amorphous phase of In-Ga-Zn-O with 4:2:3 cation stoichiometry, O atom (bonded to 2 In and 2 Zn at 2.05 to 2.10 Å), pristine structure from quench run 3 / r²SCAN (remark: such values missed their lab check; a learned potential made the glass) / nuclear quadrupole coupling constant C_Q of ¹⁷O 2.97 MHz / EFG tensor asymmetry 0.87
dissociative electron attachment to gas-phase BH$_2$(vinyl) yielding C$_2$H$_3$⁻ and neutral BH$_2$ / CCSD(T)//ωB97X-D3(BJ) (remark: not checked against measurements) / thermochemical onset at 0 K 4.31 eV
gas-phase ion-pair formation e⁻ + SiF3(dmp) → SiF3⁻ + dmp⁺ (rearranged) + e⁻, dmp: 3-dimethylaminopropyl / r2SCAN-D4//ωB97X-D3(BJ) (remark: not checked against measurements) / thermochemical onset at 0 K 7.04 eV
amorphous InGaZnO4, Ga atom (bonded to 4 O; 3.26 Å from the defect) at an O vacancy holding two H (charge +2; as one H on metal and a hydroxyl; the missing O was bonded to 3 In and 1 Zn; nearest metals In at 1.8 Å, Zn at 2.0 Å, In at 2.4 Å, In at 2.6 Å and Ga at 3.5 Å) / HSE06 on r2SCAN geometries (remark: such values missed their lab check; a learned potential made the glass; includes a lasting rearrangement of the glass) / ⁷¹Ga quadrupole coupling C_Q (eQV_zz/h) 12.8 MHz